Computed values

formula & symmetry & case & functional & remark & result \\
\hline
Si4O5N2/Si(001) interface & - & Si atom (bonded to 1 H at 1.47 Å, 2 O at 1.61 to 1.62 Å and 1 N at 1.72 Å; 1.9 Å from the defect's centre; 4.6 Å into the amorphous Si4O5N2 from the other interface) at an O vacancy (charge +1; spin moment 1 μB; 4.7 Å into the amorphous Si4O5N2 from the interface) in a stack & HSE06 ΔSCF & atoms' shifts narrowly missed their lab check; one small model of the interface; the mean of any spin-split line; atoms move off their sites; a bond of the stack has broken; the frozen core made Si's shifts 12% too large in test molecules; includes this model's interface dipole & Si 2p BE shift (zero at the mean line inside defect-free Si) 3.33 eV \\
4H-SiC with a nitrided SiO2 dielectric on its polar faces & - & Si atom (bonded to 1 H at 1.80 Å and 3 C at 1.81 Å; bonded to the added H; 3.8 Å into the 4H-SiC from the interface at the Si face (0001) of 4H-SiC) at interstitial H (charge +1; 2.0 Å into the 4H-SiC from the interface at the Si face (0001) of 4H-SiC) in a stack & r2SCAN ΔSCF on HSE06 geometries & atoms' shifts narrowly missed their lab check; one small model of the interface; the frozen core made Si's shifts 12% too large in test molecules & Si 2p core-level shift (CLS) referenced to the same atom in the defect-free cell 1.10 eV \\
alpha-Al2O3 & R-3c & C on O's site next to Si on Al's site, charge -3, atom: Si with 1 C at 1.70 Å and 2 O at 1.80 Å, part of the defect & PBEsol ΔSCF on r2SCAN geometries & such values missed their lab check; the frozen core may make Si's shifts 10 to 20% too large & Si 2p core-level shift with respect to Si_Al in the +1 charge state -5.94 eV \\
SiO2 on Si0.5Ge0.5(001) biaxially strained to the Si lattice constant & - & Si atom (bonded to 3 O at 1.63 to 1.65 Å and 1 Si at 2.41 Å; 1.5 Å from the defect's centre; 1.3 Å into the amorphous SiO2 from the interface) at an O vacancy (charge 0; 2.7 Å into the amorphous SiO2 from the interface) in a stack & PBEsol ΔSCF on HSE06 geometries & atoms' shifts narrowly missed their lab check; one small model of the interface; the alloy is an ordered stand-in; the frozen core made Si's shifts 12% too large in test molecules; includes this model's interface dipole & ΔE_B(Si 2p) with respect to the mean E_B inside the Si0.5Ge0.5 without the defect 2.85 eV; initial-state (IS) core-level shift ΔE_IS of Si 2p, with the mean binding energy inside the defect-free Si0.5Ge0.5 taken as zero 1.37 eV; final-state contribution to the Si 2p binding-energy shift relative to the mean line inside defect-free Si0.5Ge0.5 1.48 eV \\
SiO2/Si(001) (biaxial strain: 1.5%, compressive) & - & Si atom (bonded to 3 O at 1.61 to 1.64 Å and 1 Si at 2.39 Å; 1.2 Å from the defect's centre; 3.3 Å into the amorphous SiO2 from the interface) at an O vacancy (charge 0; 2.7 Å into the amorphous SiO2 from the interface) in a stack & PBEsol ΔSCF on HSE06 geometries & atoms' shifts narrowly missed their lab check; one small model of the interface; the frozen core made Si's shifts 12% too large in test molecules & Si 2p core-level shift (CLS) referenced to the same atom in the defect-free cell -0.66 eV; Si 2p binding-energy shift excluding final-state screening, vs. the same atom with no defect -0.12 eV; final-state relaxation contribution to the Si 2p BE shift vs. the same atom with no defect -0.54 eV \\
a-SiO2/a-InGaZnO4 stack (model 2) & - & Si atom (bonded to 1 F at 1.57 Å and 3 O at 1.61 to 1.64 Å; bonded to the added F; 5.8 Å into the amorphous SiO2 from the other interface) at an O vacancy with added 2 F (charge 0; 5.3 Å into the amorphous SiO2 from the interface) in a stack & PBEsol ΔSCF on HSE06 geometries & atoms' shifts narrowly missed their lab check; one small model of the interface; the frozen core made Si's shifts 12% too large in test molecules & ΔE_B(Si 2p) referenced to the average line position inside the a-SiO2 layer without the defect 0.35 eV; Si 2p ΔBE (initial-state part, ref. mean BE inside a-SiO2 without the defect) 0.17 eV; core-hole screening part of the silicon 2p XPS peak shift from the mean position inside the defect-free amorphous SiO2 layer 0.18 eV \\
monoclinic HfO2(001) on amorphous SiO2 & - & Si atom (bonded to 3 O at 1.68 to 1.71 Å and 1 Hf at 2.86 Å; 1.3 Å from the defect's centre; 0.6 Å into the amorphous SiO2 from the interface) at an O vacancy (charge -1; spin moment 1 μB; 0.6 Å into the amorphous SiO2 from the interface) in a stack & PBEsol ΔSCF on HSE06 geometries & atoms' shifts narrowly missed their lab check; one small model of the interface; the mean of any spin-split line; the frozen core made Si's shifts 12% too large in test molecules & Si 2p core-level shift (CLS) referenced to the same atom in the defect-free cell -1.63 eV \\
pseudomorphic Si0.5Ge0.5 on Si(001) & - & Si atom (bonded to 2 Si at 2.34 to 2.35 Å and 2 Ge at 2.38 to 2.44 Å; 3.9 Å from the defect's centre; 4.9 Å into the Si0.5Ge0.5 from the interface) at a Si vacancy (charge -2; 7.7 Å into the Si0.5Ge0.5 from the interface) in a stack & r2SCAN ΔSCF on HSE06 geometries & atoms' shifts narrowly missed their lab check; one small model of the interface; not converged with the cell's size; the frozen core made Si's shifts 12% too large in test molecules & ΔE_B(Si 2p) with respect to the mean E_B inside the Si0.5Ge0.5 without the defect -0.72 eV \\
SiO2 on Si0.75Ge0.25(001) biaxially strained to the Si lattice constant & - & Si atom (bonded to 3 O at 1.63 to 1.65 Å and 1 Si at 2.47 Å; 1.4 Å from the defect's centre; 5.9 Å into the amorphous SiO2 from the other interface) at an O vacancy (charge 0; 5.6 Å into the amorphous SiO2 from the interface) in a stack & PBEsol ΔSCF on HSE06 geometries & atoms' shifts narrowly missed their lab check; one small model of the interface; the alloy is an ordered stand-in; the frozen core made Si's shifts 12% too large in test molecules; includes this model's interface dipole & ΔE_B(Si 2p) with respect to the mean E_B inside the Si0.75Ge0.25 without the defect 3.33 eV; initial-state (IS) core-level shift ΔE_IS of Si 2p, with the mean binding energy inside the defect-free Si0.75Ge0.25 taken as zero 1.45 eV; final-state contribution to the Si 2p binding-energy shift relative to the mean line inside defect-free Si0.75Ge0.25 1.88 eV \\
Si3N4 on Si(001) & - & Si atom (bonded to 3 Si at 2.35 to 2.41 Å; 2.1 Å from the defect's centre; 5.1 Å into the Si from the interface) at a Si vacancy (charge -1; spin moment 1 μB; 3.8 Å into the Si from the interface) in a stack & r2SCAN ΔSCF on HSE06 geometries & atoms' shifts narrowly missed their lab check; one small model of the interface; the mean of any spin-split line; atoms move off their sites; the frozen core made Si's shifts 12% too large in test molecules & Si 2p BE shift (zero at the mean line inside defect-free Si) -0.94 eV \\
wurtzite AlN & - & Ga-Si pair (Ga_Al–Si_Al), charge +1, atom: Si with 4 N at 1.77 to 1.78 Å, part of the defect & PBEsol ΔSCF on r2SCAN geometries & such values missed their lab check; the frozen core may make Si's shifts 10 to 20% too large & Si 2p core-level shift with respect to Si_Al in the +1 charge state -0.05 eV \\
SiO2 on the Si3N4 substrate & - & Si atom (bonded to 3 N at 1.80 to 2.12 Å; 3.4 Å from the defect's centre; 6.3 Å into the amorphous Si3N4 from the other interface) at an N vacancy (charge -2; spin moment 1 μB; 4.6 Å into the amorphous Si3N4 from the interface) in a stack & r2SCAN ΔSCF on HSE06 geometries & atoms' shifts narrowly missed their lab check; one small model of the interface; the mean of any spin-split line; atoms move off their sites; the frozen core made Si's shifts 12% too large in test molecules & Si 2p core-level shift (CLS) referenced to the same atom in the defect-free cell -2.64 eV \\
GaN/SiO2 heterostructure formed on the polar surfaces of GaN & - & Si atom (bonded to 3 O at 1.62 to 1.65 Å and 1 Ga at 2.48 Å; 1.7 Å from the defect's centre; 1.7 Å into the amorphous SiO2 from the interface at the Ga face (0001) of GaN) at an O vacancy (charge 0; 0.7 Å into the amorphous SiO2 from the interface at the Ga face (0001) of GaN) in a stack & PBEsol ΔSCF on HSE06 geometries & atoms' shifts narrowly missed their lab check; one small model of the interface; the frozen core made Si's shifts 12% too large in test molecules & Si 2p core-level shift (CLS) referenced to the same atom in the defect-free cell -0.75 eV; Si 2p binding-energy shift excluding final-state screening, vs. the same atom with no defect -0.14 eV; final-state relaxation contribution to the Si 2p BE shift vs. the same atom with no defect -0.61 eV \\
layer of (100)-oriented o-Hf0.5Zr0.5O2 with an amorphous SiO2 underlayer & - & Si atom (bonded to 4 O at 1.53 to 1.78 Å; 2.6 Å from the defect's centre; 3.3 Å into the amorphous SiO2 from the interface) at an O vacancy (charge +2; 3.0 Å into the amorphous SiO2 from the interface) in a stack & HSE06 ΔSCF & atoms' shifts narrowly missed their lab check; one small model of the interface; the alloy is an ordered stand-in; the frozen core made Si's shifts 12% too large in test molecules & ΔE_B(Si 2p) referenced to the average line position inside the a-SiO2 layer without the defect 1.89 eV \\
Si2N2O/Si(001) interface & - & Si atom (bonded to 3 O at 1.63 to 1.66 Å and 1 Si at 2.47 Å; 1.4 Å from the defect's centre; 1.3 Å into the amorphous Si2N2O from the interface) at an O vacancy (charge 0; 0.1 Å into the Si from the interface) in a stack & r2SCAN ΔSCF on HSE06 geometries & atoms' shifts narrowly missed their lab check; one small model of the interface; the frozen core made Si's shifts 12% too large in test molecules & Si 2p core-level shift (CLS) referenced to the same atom in the defect-free cell -0.85 eV \\
diamond cubic Si & Fd-3m & Bi-Pt pair (Bi_Si–Pt_Si), charge +1, atom: Si with 1 Pt at 2.34 Å and 3 Si at 2.35 to 2.38 Å, 2.3 Å from the defect & HSE06 ΔSCF on r2SCAN geometries & such values missed their lab check; the ground state's spin is unsure; one k-point can split like atoms by about 0.3 eV; the frozen core may make Si's shifts 10 to 20% too large; less sure, as charge may have moved towards the hole & Si 2p binding energy shift with respect to the pristine bulk 0.59 eV \\
cubic BAs & - & Si-Si pair (Si_As–Si_B), charge 0, atom: Si with 3 B at 2.01 Å and 1 Si at 2.24 Å, part of the defect & r2SCAN ΔSCF & such values missed their lab check; one k-point can split like atoms by about 0.3 eV; the frozen core may make Si's shifts 10 to 20% too large & Si 2p core-level shift with respect to Si_B in the +1 charge state -2.01 eV; initial-state component of the Si 2p XPS chemical shift, referenced to silicon substituting for boron in the +1 charge state -2.30 eV; final-state screening term in ΔE_B(Si 2p) relative to Si_B(q = +1) 0.29 eV \\
Al2O3 on SiO2 (both amorphous) & - & Si atom (bonded to 4 O at 1.59 to 1.67 Å; 4.8 Å from the defect's centre; 1.3 Å into the amorphous SiO2 from the interface) at interstitial H (charge +1; 2.3 Å into the amorphous SiO2 from the interface) in a stack & HSE06 ΔSCF & atoms' shifts narrowly missed their lab check; one small model of the interface; includes a wider rearrangement of the stack; the frozen core made Si's shifts 12% too large in test molecules & Si 2p core-level shift (CLS) referenced to the same atom in the defect-free cell 0.34 eV \\
cubic Y2O3 & Ia-3 & Ge on Y's site next to Si on Y's site, charge +2, on the Y site with 6 O at 2.25 to 2.33 Å, atom: Si with 4 O at 1.66 to 1.69 Å, part of the defect & PBEsol ΔSCF on r2SCAN geometries & such values missed their lab check; the frozen core may make Si's shifts 10 to 20% too large & Si 2p core-level shift with respect to Si_Y in the +1 charge state 0.04 eV \\
4H-SiC & - & vanadium-for-Si substitution, 4H polytype, charge +1, on the Si site with 4 C at 1.89 to 1.90 Å, atom: Si with 4 C at 1.87 to 1.91 Å, 3.1 Å from the defect & HSE06 ΔSCF on r2SCAN geometries & such values missed their lab check; the frozen core may make Si's shifts 10 to 20% too large & Si 2p binding energy shift with respect to the corresponding site in the pristine bulk 0.49 eV; Si 2p core-level shift with respect to the site-averaged pristine bulk value 0.48 eV \\
zircon-type ZrSiO4 & - & vacancy-H pair (Va_O–H_i), charge +1, atom: Si with 1 H at 1.52 Å and 3 O at 1.61 Å, 1.5 Å from the defect & r2SCAN ΔSCF & such values missed their lab check; the H fills the vacancy; the frozen core may make Si's shifts 10 to 20% too large & Si 2p binding energy shift with respect to the pristine bulk 0.40 eV; initial-state Si 2p binding-energy shift with respect to the pristine crystal 0.53 eV; final-state relaxation contribution to the Si 2p BE shift from the perfect-lattice value -0.13 eV \\
monoclinic ZrO2 & P21/c & Si-Ta pair (Si_Zr–Ta_Zr), charge -1, atom: Si with 3 O at 1.74 to 1.79 Å, part of the defect & r2SCAN ΔSCF & such values missed their lab check; the frozen core may make Si's shifts 10 to 20% too large & Si 2p core-level shift with respect to Si_Zr in the 0 charge state -3.13 eV; initial-state component of the Si 2p XPS chemical shift, referenced to silicon substituting for zirconium in the 0 charge state -2.48 eV; final-state screening term in ΔE_B(Si 2p) relative to Si_Zr(q = 0) -0.65 eV \\
amorphous SiO2 between Ru(0001) electrodes with 1.1 more O per nm² & - & added Si atom (bonded to 9 Ru at 2.48 to 2.82 Å; in the electrode's outer plane) at Si on Ru's site (in the electrode's outer plane) in a stack & r2SCAN ΔSCF & atoms' shifts narrowly missed their lab check; one small model of the interface; the shift's zero is unsure by a few tenths of an eV; the frozen core made Si's shifts 12% too large in test molecules & Si 2p core-level shift relative to the mean binding energy 3 to 5.5 Å from the metal in defect-free amorphous SiO2 -4.03 eV \\
zinc-blende AlAs & - & Si-H pair (Si_Al–H_i), charge 0, atom: Si with 1 H at 1.55 Å and 4 As at 2.39 to 2.84 Å, part of the defect & PBEsol ΔSCF on r2SCAN geometries & such values missed their lab check; one k-point can split like atoms by about 0.3 eV; the frozen core may make Si's shifts 10 to 20% too large & Si 2p core-level shift with respect to Si_Al in the +1 charge state -0.73 eV \\
HfO2/SiO2 on Si0.75Ge0.25(001) strained to Si & - & Si atom (bonded to 2 O at 1.59 to 1.62 Å, 1 Ge at 2.37 Å and 1 Si at 2.37 Å; bonded to the added O; 0.4 Å into the Si0.75Ge0.25 from the Si0.75Ge0.25/SiO2 interface at the channel's upper face) at a Si dangling bond (backed by one Ge, one O and one Si) with added O (charge -1; 0.3 Å into the amorphous SiO2 from the Si0.75Ge0.25/SiO2 interface at the channel's upper face) in a stack & HSE06 ΔSCF & atoms' shifts narrowly missed their lab check; one small model of the interface; the alloy is an ordered stand-in; the frozen core made Si's shifts 12% too large in test molecules & Si 2p core-level shift (CLS) referenced to the same atom in the defect-free cell 0.20 eV \\
Si3N4 on the polar faces of GaN & - & Si atom (bonded to 4 N at 1.69 to 1.81 Å; 1.7 Å from the defect's centre; 3.0 Å into the amorphous Si3N4 from the interface at the N face (000-1) of GaN) at an N vacancy (charge +3; 4.0 Å into the amorphous Si3N4 from the interface at the N face (000-1) of GaN) in a stack & HSE06 ΔSCF & atoms' shifts narrowly missed their lab check; one small model of the interface; the frozen core made Si's shifts 12% too large in test molecules & ΔE_B(Si 2p) referenced to the average line position inside the a-Si3N4 layer without the defect 1.12 eV \\
HfO2/Si(001) interface & - & Si atom (bonded to 4 Si at 2.34 to 2.62 Å; 0.6 Å from the defect's centre; 4.2 Å into the Si from the interface) at a Si vacancy (charge 0; 4.6 Å into the Si from the interface) in a stack & r2SCAN ΔSCF on HSE06 geometries & atoms' shifts narrowly missed their lab check; one small model of the interface; atoms move off their sites; the defect has rebonded away from its first site; the frozen core made Si's shifts 12% too large in test molecules & Si 2p BE shift (zero at the mean line inside defect-free Si) 0.36 eV \\